Computed values

Calculations on cubic sodium cadmium iridium hydride NaCdIrH6 (F-43m) (under 5 GPa) with HSE06 yield a calculated minimum direct band gap of 5.203 eV.
Calculations on orthorhombic Hf4N4SO (Cmmm) with LDA yield an E_f of -2.29 eV atom⁻¹.
Calculations on monoclinic Ca3La3Rh3PdPt2 (C2) with r²SCAN yield a mean interatomic distance between platinum and its 9 nearest neighbouring atoms of 2.983 angstrom and a mean interatomic distance between palladium and its 9 nearest neighbouring atoms of 2.999 angstrom.
With SOGGA, we obtain for C49 HfSi2 (Cmcm) (+1.5% biaxial strain in the (010) plane) a frequency of the lowest Γ-point optical mode (negative values denote imaginary frequencies) of 112.7 cm-1.
With r²SCAN, we obtain for CaInO2Br (C2/m) a harmonic mean of the directional hole effective masses of 2.482 mₑ.
With PBEsol, we obtain for trigonal Pd-In compound Pd2In3 (P-3m1) (-2% uniaxial deformation along [11-20]) a frequency of the lowest Γ-point optical mode (negative values denote imaginary frequencies) of 91.76 cm-1.
With PBEsol, we obtain for tetragonal Ni-Pd-Sn compound Ni2PdSn (I4/mmm) (in the Ni2AuSn lattice) an electronic density of states near the Fermi level (within about 0.4 eV) of 0.843 states/eV per atom.
With GW (G0W0@r²SCAN), we obtain for cubic sodium lanthanum ruthenium hydride NaLaRuH6 (F-43m) a calculated band gap of 3.63 eV.
With r²SCAN, we obtain for Ba2IrCu (R3m) (+1.5% biaxial strain in the (0001) plane, other dimensions held) an electronic density of states near the Fermi level (within about 0.2 eV) of 0.489 states/eV per atom, a strain energy of 4.633 meV atom⁻¹ and a mean in-plane normal stress in the tension-positive convention of 1.352 GPa.
In experiments on ZnSiO3 (phase not stated), the formation enthalpy is -1260 kJ/mol (298 K). With r²SCAN+D3(BJ), we obtain for orthorhombic ZnSiO3 (Ibam) (remark: doubtful: it includes the strain energy of another functional's geometry) an E_f of -2.45 eV atom⁻¹.
With PBEsol, we obtain for Ba3Sr3O2S4 (Cm) a static εr of 27.1.
With PBEsol, we obtain for rhombohedral lithium rhodium fluoride LiRhF6 (R-3) a frequency of the lowest Γ-point optical mode (negative values denote imaginary frequencies) of 82.80 cm-1.
Experimentally, YB2 (P6/mmm) has a band gap of 0 eV (metallic, no gap). With HSE12+SOC, we obtain for orthorhombic yttrium boride YB2 (Cmcm) a calculated band gap of 0.00 eV.
With PET-OMat-S (machine-learned potential), we obtain for monoclinic CaC2N2Se2 (C2/c) (+2.4% uniaxial deformation along [010]) a frequency of the lowest Γ-point optical mode (negative values denote imaginary frequencies) of -61.57 cm-1.
With r²SCAN+D3(BJ)-ATM+SOC, we obtain for orthorhombic yttrium rhodium carbide YRhC2 (Amm2) (+2% uniaxial deformation along [010]) an electronic density of states near the Fermi level (within about 0.2 eV) of 0.185 states/eV per atom, an average vF of 3.700 10⁵ m/s, a strain energy of 3.526 meV atom⁻¹ and a σ_uniaxial (tensile > 0) of 4.283 GPa.
Calculations on monoclinic cesium rubidium gold fluoride CsRbAuF6 (Cm) with PET-MAD-S 1.6 (machine-learned potential) yield a Voigt–Reuss–Hill shear modulus of 14.57 GPa, a Young's modulus (Voigt–Reuss–Hill average) of 36.75 GPa, a polycrystalline Poisson's ratio ν (Hill average) of 0.261, a vL (polycrystal) of 2.861 km s⁻¹, a transverse elastic wave velocity in the polycrystal of 1.626 km s⁻¹ and a Debye temperature from elastic constants of 206.4 K.